Computed values

perovskite CaTiO3 with 6 Sr for Ca and 6 Zr for Ti in 8 formula units (one quasi-random cell, stress-free, space group P1, pseudocubic axes a ≤ b ≤ c) was studied in DFT-LDA (remark: not checked against measurements; the perovskite cell's tilts and polarity may come from its cation order), where its max. cell-angle deviation from 90° equals 0.2 deg.